Cu2SiSe1.875S1.125 (Cc), randomly substituted solid solution by HSE -> calculated band gap with spin-orbit coupling 1.71 eV, calculated gap bowing 0.29 eV
Li3P7 (P212121), Ge on P's site, site 4a at 0.03 0.94 0.57, in the growth that favours it most by r2SCAN with HSE06 band edges (remark: further charges may be stable) -> formation energy with Fermi level in mid gap 0.55 eV